Q: What does r²SCAN give for the (110) surface of SiCO4 (C2221) (9.0 Å film)?
A: The calculated band-gap energy is 5.28 eV.

When ZnTe (cubic, F-43m) is measured, the electron affinity is 3.5 eV.
Task: estimate the GGA-PBEsol result for a (110)-oriented surface of zinc telluride (ZnTe) (film thickness 17.2 Å).
Answer: EA 3.55 eV

Q: What does r²SCAN give for a sheet of 3R-WS2 (R3m) (2 layers) (remark: doubtful)?
A: The EA is 3.88 eV.

Task: estimate the GGA-PBEsol result for neutral Vac_Ge in C₃GeSi₄ (P4̄m2, #115) (32-atom cell, chemical potentials of the pure elements) (remark: doubtful).
Answer: energy of formation -2.04 eV

Task: estimate the GGA-PBEsol result for a (001)-oriented surface of potassium palladium fluoride (K₂PdF₄) (I4/mmm, #139) (film thickness 12.8 Å) (remark: doubtful).
Answer: density of states N(E) averaged over approximately E_F ± 0.2 eV 0.232 states/eV per atom

Q: What does GGA-PBEsol give for a (010)-oriented surface of hafnium palladium silicide (HfPdSi) (Pnma, #62) (film thickness 5.8 Å)?
A: The specific surface energy is 2.53 J/m2.

Task: estimate the GGA-PBE result for 1H-AlCaSi.
Answer: density of states N(E) averaged over approximately E_F ± 0.4 eV 0.354 states/eV per atom

Q: What does PET-OMAD-S (machine-learned potential) give for ordered Zr₀.₅Ti₀.₅O₂ (Pmc2₁, #26)?
A: The volume per atom is 18.4 A^3/atom.

Task: estimate the DFT-LDA result for Ge₃Sb₂Se₆ (R3m, #160).
Answer: density of states N(E) averaged over approximately E_F ± 0.4 eV 0.185 states/eV per atom

Q: What does BLYP give for neutral Vac_O in lithium aluminum oxide (LiAlO₂) (P4₁2₁2, #92) (32-atom cell, chemical potentials of the pure elements) (remark: doubtful: it includes the strain energy of another functional's geometry)?
A: The energy of formation is 6.31 eV.

Q: What does GGA-PBEsol give for ordered ScGa₀.₅Al₀.₅S₃ (Cm, #8)?
A: The average distance d_avg from Sc to the 5 nearest atoms is 2.542 Å.

Q: What does SevenNet-0 (machine-learned potential) give for AsIn₃PSb (Imm2, #44)?
A: The incompressibility is 43 GPa.

Task: estimate the GGA-PBEsol result for SrCH₂O₃Cl (C2/m, #12) (remark: doubtful).
Answer: electron effective mass m* 3.92 m_e

Task: estimate the DFT-LDA result for beta-Ge₃N₄ (P6₃/m, #176).
Answer: calculated band-gap energy 1.70 eV

Task: estimate the SevenNet-l3i5 (machine-learned potential) result for Zr4Nb2CN5 (P3m1) (far pair).
Answer: E_int of the pair (< 0 for attraction) -0.792 eV

Q: What does GGA-PBEsol give for Mo2Pt3Pd (Pmm2)?
A: The density of states N(E) averaged over approximately E_F ± 0.2 eV is 0.611 states/eV per atom.

Q: What does GGA-PBE give for Al₃As₂Sb (P3m1, #156)?
A: The calculated band-gap energy is 0.58 eV.

Task: estimate the HSE06+D3(BJ)-ATM result for AlAsIn₂P₂ (P3m1, #156).
Answer: calculated largest energy gap near the Fermi level 1.454 eV and calculated E_LUMO − E_HOMO 1.454 eV

Q: What does r²SCAN give for Cs substituting for Rb in RbNaH2 (P4/mmm) (1 in 8)?
A: The unit cell dimension a is 3.955 Å, the unit cell dimension c is 5.614 Å, the average distance from the dopant site to its 6 nearest neighbors is 2.888 Å and the relative change in mean atomic volume is 2.330 %.

Task: estimate the GGA-PBEsol result for a (112̄0)-oriented surface of ordered In₀.₂Ga₀.₄Al₀.₄P (R3m, #160) (film thickness 5.9 Å).
Answer: specific surface energy 0.90 J/m2

Q: What does GGA-PBE give for platinum silicide (Pt₃Si₂) (Cmcm, #63)?
A: The mass per unit volume is 13.92 g/cc, the mean nearest-neighbour (NN) spacing is 2.503 Å, the unit cell dimension a is 3.298 Å, the unit cell dimension b is 12.20 Å, the unit cell dimension c is 7.612 Å and the average distance d_avg from Si to the 7 nearest atoms is 2.545 Å.

Task: estimate the PBE+D3(BJ) result for a sheet of ZrSnS4 (P2/m) (3 layers).
Answer: EA 6.37 eV

Q: What does GGA-PBEsol give for CGeSi₂ (Pmn2₁, #31)?
A: The density of states N(E) averaged over approximately E_F ± 0.2 eV is 0.138 states/eV per atom.

Task: estimate the PBE+D3(BJ) result for Al3InP4 (P-43m) (remark: doubtful: it includes the strain energy of another functional's geometry).
Answer: mixing energy relative to InP and AlP in the F4̄3m structure 10.87 meV/atom

Q: What does GGA-PBEsol give for a sheet of Bi₆SSe₂Te₆?
A: The EA is 4.59 eV.

Task: estimate the HSE03 result for NaMgAs (P4/nmm).
Answer: calculated band-gap energy 1.51 eV

Q: What does MACE-MPA-0 (machine-learned potential) give for a (101)-oriented surface of ThCr2Si2-type As₂BaFe₂ (film thickness 11.2 Å)?
A: The specific surface energy is 0.96 J/m2.

Q: What does DFT-LDA give for Ga4AlIn3O12 (R3) (remark: doubtful: it includes the strain energy of another functional's geometry)?
A: The mixing energy relative to GaAlO₃ and GaInO₃ in the R3̄ structure is 24.53 meV/atom.

Q: What does GGA-PBEsol give for a (112̄0)-oriented surface of ordered Hg₀.₅Zn₀.₅S (P3m1, #156) (film thickness 5.9 Å)?
A: The EA is 4.16 eV.

Task: estimate the PET-OMAD-S+D3(BJ) (machine-learned potential) result for ordered MgI₀.₇₅Br₁.₂₅ (Cm, #8).
Answer: incompressibility 23 GPa

Q: What does r²SCAN give for a (112̄0)-oriented surface of CGe₅ (P3m1, #156) (film thickness 5.7 Å)?
A: The mean nearest-neighbour (NN) spacing is 2.200 Å, the slab thickness d between the centres of the outermost atoms is 4.842 Å and the min. internuclear distance is 1.540 Å.

Q: What does r²SCAN give for TaNbP2 (Pc)?
A: The min. internuclear distance is 2.531 Å.